compound  space group  system  functional  remark  apparent carrier density from the size of the mean Hall coefficient at 295 K [×10²² cm⁻³]  Hall mobility at 295 K per nm of mean free path [cm²/(V s)]
LaSn₂  #65  geometry optimized at the r²SCAN level, axis convention a < c < b  LAK + Boltzmann transport with a constant mean free path  the same calculation in r2SCAN missed its lab check  2.66  1.18